Calculated properties

r2SCAN+rVV10 gives VSc2Te4 (No. 8) an elastic stiffness constant C46 of 5.7 GPa. r²SCAN predicts that MgCuP2O7 (No. 5) has an elastic stiffness constant C46 of 9.6 GPa. r2SCAN+rVV10 predicts that Hg2SnSe4 (I-4) has an elastic stiffness constant C16 of 1.8 GPa. r²SCAN predicts that PrNaP2S6 (No. 14) has an elastic stiffness constant C11 of 35.8 GPa, an elastic stiffness constant C12 of 17.0 GPa, an elastic stiffness constant C13 of 20.8 GPa, an elastic stiffness constant C22 of 51.5 GPa, an elastic stiffness constant C23 of 28.2 GPa and an elastic stiffness constant C33 of 56.9 GPa.